DFT results

We ran GGA-PBE on a nanosheet of Sn<sub>3</sub>V<sub>2</sub>O<sub>8</sub> (isotropic in-plane strain of +1.2%) and found that its ionization potential is 5.64 eV.
We ran HSE on a nanosheet of PbSe (cell parameters taken from SnSe) and found that its ionization potential is 4.36 eV.
When a sheet of GeBi2Te4 (-0.5% uniaxial strain in its plane, at right angles to a shortest lattice vector) is calculated with GGA-PBEsol (remark: doubtful), the ionization potential is 4.67 eV.
When a sheet of BiSb5Se3Te6 (+0.75% uniaxial strain along a shortest lattice vector) is calculated with revPBE+D3(BJ), the ionization potential is 4.95 eV.
We ran HSE on a nanosheet of PbO and found that its ionization potential is 5.39 eV.
We ran PBE0@PBE on a nanosheet of W<sub>2</sub>S<sub>3</sub>Se (+1.5% uniaxial strain along the shortest lattice vector) (remark: doubtful) and found that its ionization potential is 5.95 eV.
We ran WC on a nanosheet of SnO (+1% uniaxial strain along the shortest lattice vector) and found that its ionization potential is 5.33 eV.
We ran GGA-PBE on a nanosheet of HfZr<sub>3</sub>S<sub>8</sub> and found that its ionization potential is 6.45 eV.
When a nanosheet of InSb<sub>3</sub>Se<sub>6</sub> is calculated with GGA-PBEsol (remark: doubtful), the ionization potential is 5.25 eV.
We ran LDA on a sheet of ScGe2SbS5 (remark: doubtful) and found that its ionization potential is 6.67 eV.
When a nanosheet of As is calculated with LDA, the ionization potential is 3.85 eV.
When a nanosheet of GaAsSe<sub>2</sub>Te is calculated with GGA-PBE (remark: doubtful), the ionization potential is 5.38 eV.